First-principles data

| compound | space group | case | theory | result |
|---|---|---|---|---|
| half-Heusler TmNiSb | - | - | DFT (r2SCAN) | highest polar longitudinal frequency 197 cm-1 |
| CaBiO₃ | P2₁/c, #14 | - | HSE06 + spin-orbit coupling | undoped conductivity over relaxation time (best conducting, 900 K) 0.0019 ×10¹⁸ per Ω m s; undoped conductivity over relaxation time (second, 900 K) 0.0016 ×10¹⁸ per Ω m s; undoped conductivity over relaxation time (third, 900 K) 0.00052 ×10¹⁸ per Ω m s |
| BiZnInS₄ | Imma, #74 | - | DFT (r2SCAN) | highest phonon frequency 339 cm-1; mean phonon frequency 173 cm-1; Debye temperature of the mean phonon frequency 333 K; widest phonon gap 0 cm-1; zero point energy 32.2 meV/atom; isochoric specific heat at 298 K 0.315 J/(g K) |
| NiSeO3·2H2O | P21/c | at 300 K | r2SCAN+U | lattice thermal conductivity within one 100 nm grain (a) 3.1 W/(m K); lattice thermal conductivity within one 100 nm grain (b) 2.1 W/(m K); lattice thermal conductivity within one 100 nm grain (c) 2.2 W/(m K) |
| SrMg₂Sb₂ | P3̄m1, #164 | - | hybrid DFT (HSE06) | electronic permittivity 8.56; refractive index 2.92; birefringence 0.007; reflectance below the gap 0.241; electronic polarisability 25.7 Å³ per formula unit |
| Rb₂LiPO₄ | Cmc2₁, #36 | electrons as charge carriers | HSE06 + spin-orbit coupling | highest power factor over relaxation time (300 K) 2.8 ×10¹⁰ W/(m K² s); highest power factor over relaxation time (600 K) 7.9 ×10¹⁰ W/(m K² s); highest power factor over relaxation time (900 K) 14 ×10¹⁰ W/(m K² s) |
| KHoP4O12 | C2/c | at 600 K | DFT (r2SCAN) | lattice thermal conductivity 1.0 W/(m K); isotopically pure lattice thermal conductivity 1.0 W/(m K); lattice thermal conductivity in 100 nm grains 1.0 W/(m K); lattice thermal diffusivity 0.38 mm²/s; isochoric heat capacity 2.73 MJ/(m³ K); heat capacity weighted anharmonic linewidth percent of frequency 7.8 |
| Ag₃CuIn₄Te₈ | P4̄, #81 | at 300 K | r2SCAN+rVV10 | frequency below which heat is carried (50%) 18 cm-1; frequency below which heat is carried (90%) 66 cm-1 |